crystal & symmetry & theory & formation energy per atom [eV atom⁻¹] \\
\hline
TaNbSe$_{5}$ & C2/m, monoclinic & MACE-MPA-0 (machine-learned potential) & -0.43 \\